Computed values

According to HSE06, the F-In pair (F_N–In_Ga) in hexagonal GaN (charge +1, spin 1/2, about Cs symmetry, nucleus: Ga with 3 N at 1.90 to 1.91 Å and 1 F at 2.10 Å, 3.33 Å from the atom with the most spin, mean of 2 alike) (remark: this charge is never the stable one; the isotropic part lacks core polarization) has a smallest-magnitude principal value of the ⁶⁹Ga hyperfine tensor of 31.9 MHz, an intermediate-magnitude principal value of the ⁶⁹Ga hyperfine tensor of 32.6 MHz and a ⁶⁹Ga A-tensor eigenvalue of largest magnitude of 64.6 MHz.
According to HSE06, Be on Ga's site in β-Ga2O3 (space group C2/m) (charge 0, spin 1/2, on the Ga site with 4 O at a mean 1.84 Å, about Cs symmetry, nucleus: Ga with 4 O at 1.82 to 1.86 Å, 3.24 Å from the atom with the most spin) (remark: the isotropic part lacks core polarization) has a smallest-magnitude principal value of the ⁶⁹Ga hyperfine tensor of -1.26 MHz, an intermediate-magnitude principal value of the ⁶⁹Ga hyperfine tensor of -2.58 MHz and a ⁶⁹Ga A-tensor eigenvalue of largest magnitude of -2.83 MHz.